Simulation summary

crystal  symmetry  case  theory  dNN(Ta–As) at q = +2 [Å]  tantalum displacement from the lattice site in the +2 charge state [Å]  dNN(Ta–As) at q = +1 [Å]  tantalum displacement from the lattice site in the +1 charge state [Å]
In3AlAs4  P-43m  Ta at the Al position (TaAl), ordered alloy  HSE06  2.49  0.01  2.52  0.01